DFT results

PET-MAD-S 1.6 (machine-learned potential) gives a neutral Cd_Te center in ordered CdTe0.5Se0.5 [No. 21] (-3.6% biaxial strain in the (110) plane (cubic {100}), 32-atom supercell, referenced to the pure elements) a ΔEf of 2.68 eV.
revPBE predicts that a neutral Al_As center in ordered AlP0.75As0.25 [No. 38] (32-atom supercell at -1% equibiaxial strain parallel to (001), pure elements as reservoirs) (remark: doubtful: it includes the strain energy of another functional's geometry) has a ΔEf of 3.70 eV.
DFT-PBEsol gives a neutral Ga vacancy in wurtzite GaN [P63mc] (36-atom cell, Ga-rich) a ΔEf of 7.55 eV.
DFT-PBEsol predicts that a neutral P_Al center in AlP [No. 44] (32-atom supercell at -1% equibiaxial strain parallel to (110), Al-rich growth conditions) has a ΔEf of 4.01 eV.
PET-MAD-S 1.6 (machine-learned potential) predicts that a neutral Mo-on-Ta antisite in TaMoS4 [P-6m2] (24-atom cell, from the pure elements) (remark: doubtful: it includes the strain energy of another functional's geometry) has a ΔEf of 0.42 eV.
r2SCAN+D3(BJ) gives a neutral S vacancy (site 2 of 4) in Mo4S4SeTe3 [P3m1] (36-atom cell, from the pure elements) a ΔEf of 3.69 eV.
DFT-PBE predicts that a neutral V_Se center in ordered MgS0.5Se0.25Te0.25 [No. 65] (vs. pure elements, 32 atoms/cell) has a ΔEf of 3.67 eV.
MACE-MPA-0 (machine-learned potential) predicts that a neutral Nb_Mo center in NbMoN2 [No. 194] (vs. pure elements, 32 atoms/cell) has a ΔEf of -1.21 eV.
DFT (r2SCAN) predicts that a neutral Sb-on-As antisite (site 2 of 3) in In2Ga2As3Sb [P1] (32-atom cell, from the pure elements) (remark: doubtful: it includes the strain energy of another functional's geometry) has a ΔEf of 0.30 eV.
SevenNet-l3i5 (machine-learned potential) gives a neutral O interstitial in galena (PbS) [Fm-3m] (32-atom cell, Pb-rich) a ΔEf of -0.26 eV.
revPBE+D3(BJ) predicts that a neutral Ga-on-In antisite (site 2 of 4) in In4GaAlP6 [P1] (36-atom cell, from the pure elements) (remark: doubtful: it includes the strain energy of another functional's geometry) has a ΔEf of -0.39 eV.
DFT-PBEsol gives a neutral O_i center in AuSn4 [No. 15] (Au-rich case, periodic cell with 30 atoms) a ΔEf of -1.74 eV.
DFT-PBEsol gives a neutral Cu interstitial in Ga7P4As2Sb [P1] (28-atom cell, from the pure elements) a ΔEf of 1.85 eV.
MACE-MPA-0 (machine-learned potential) predicts that a neutral C_Ge center in Si2CGe [No. 160] (vs. pure elements, 28 atoms/cell) has a ΔEf of 3.52 eV.
r2SCAN+SOC gives a neutral V_C center (site 2 of 3) in Zr3Ta2C5 [No. 12] (vs. pure elements, 30 atoms/cell) (remark: doubtful: it includes the strain energy of another functional's geometry) a ΔEf of 0.82 eV.
SevenNet-l3i5 (machine-learned potential) gives a neutral S_Se center in MoReS3Se [No. 156] (vs. pure elements, 24 atoms/cell) (remark: doubtful: it includes the strain energy of another functional's geometry) a ΔEf of -1.32 eV.
DFT (LDA) gives a neutral V_Au center in L12 Au3Ag [No. 221] (Ag-rich case, periodic cell with 32 atoms) (remark: doubtful: it includes the strain energy of another functional's geometry) a ΔEf of 1.55 eV.
WC gives a neutral V_O center (4-fold site) in Sr2GaTaO6 [No. 87] (vs. pure elements, 30 atoms/cell) (remark: doubtful: it includes the strain energy of another functional's geometry) a ΔEf of 5.43 eV.
DFT-PBE gives a neutral Nb vacancy (site 1 of 2) in CaZrNb2O8 [C2] (24-atom cell, from the pure elements) a ΔEf of 15.57 eV.
DFT-PBE predicts that a neutral V_Sr center in Li2SrHfGe2 [No. 189] (vs. pure elements, 36 atoms/cell) (remark: doubtful) has a ΔEf of 2.17 eV.
DFT-PBE predicts that a neutral V_O center (site 1 of 2) in SiO2 [No. 33] (O-rich case, periodic cell with 24 atoms) has a ΔEf of 5.02 eV.
DFT-PBE predicts that a neutral V_Al center in ordered In0.6Al0.4P [No. 44] (vs. pure elements, 30 atoms/cell) (remark: doubtful: it includes the strain energy of another functional's geometry) has a ΔEf of 4.52 eV.
PW91 predicts that a neutral V_Si center (site 1 of 2) in ordered Ge0.25Si0.75O2 [No. 10] (vs. pure elements, 48 atoms/cell) (remark: doubtful: it includes the strain energy of another functional's geometry) has a ΔEf of 13.47 eV.
rev-vdW-DF2 gives a neutral Se_Sn center (site 3 of 4) in ordered SnS1.75Se0.25 [No. 1] (vs. pure elements, 24 atoms/cell) a ΔEf of 2.07 eV.